Calculated properties

Within r²SCAN+rVV10, AgBaN (space group C2/m) is found to have a L* of 73, an a* value of -4, a b* coordinate in CIELAB colour space of 2 and a chroma C* of 5.